copper iodide-V by HSE06 -> computed smallest direct gap 2.189 eV [measured: CuI (sphalerite, F-43m): band gap 2.95 eV (298 K, direct)]
sinoite (disilicon dinitride oxide), under biaxial strain of -4.5% in the (001) plane by PBE+D4 -> computed smallest direct gap 5.739 eV